Computed values

DFT (PBEsol) gives InGa3Al2Sb6 (space group Cm, #8) (uniaxial strain ∥ [010]: -2.4%, transverse dimensions constant) a mean nearest-neighbor separation of 2.643 Å, a minimum distance from Sb to its nearest neighbors of 2.610 Å and a longest Sb bond length in the first coordination shell of 2.775 Å. DFT (PBE) gives ZnSnPAs (space group I212121, #24) (+2% (001) biaxial strain, out-of-plane dimension fixed) a mean nearest-neighbor separation of 2.505 Å, a minimum distance from As to its nearest neighbors of 2.530 Å and a longest As bond length in the first coordination shell of 2.665 Å. DFT (PBE) predicts that tetragonal BaTiO3 (space group P4mm) (+2% biaxial strain in the (001) plane, other dimensions held) has a mean nearest-neighbor separation of 2.106 Å, a minimum distance from Ba to its nearest neighbors of 2.838 Å and a longest Ba bond length in the first coordination shell of 3.028 Å. DFT (PBEsol) gives a two-dimensional crystal of ordered Zr0.5Ti0.5Te2 (biaxially strained in plane by -3%) a mean nearest-neighbor separation of 2.771 Å, a thickness between the outermost atoms of 3.730 Å, a minimum distance from Te to its nearest neighbors of 2.752 Å and a longest Te bond length in the first coordination shell of 2.843 Å. DFT (PBE) predicts that ordered Cd0.5Zn0.5O (space group P3m1, #156) (shear strain of +4.5% between the [0001] and [1-100] directions) has a mean nearest-neighbor separation of 2.064 Å, a minimum distance from O to its nearest neighbors of 1.969 Å and a longest O bond length in the first coordination shell of 2.233 Å. DFT (PBEsol) predicts that YGaAl2N4 (space group P2/m, #10) (in the unit cell of YScAl2N4) has a mean nearest-neighbor separation of 2.122 Å and an average Ga-site bond length (6 nearest neighbors) of 2.232 Å. DFT (PBEsol) predicts that a two-dimensional crystal of ordered In0.75Ga0.25S (biaxially strained in plane by +1%) has a mean nearest-neighbor separation of 2.456 Å, a thickness between the outermost atoms of 5.105 Å and a longest Ga bond length in the first coordination shell of 2.627 Å. DFT (PBE) predicts that Pb2ZnReO6 (space group Fm-3m, #225) (in the unit cell of Ba2ZnReO6) has a mean nearest-neighbor separation of 2.155 Å and an average Pb-site bond length (12 nearest neighbors) of 2.896 Å.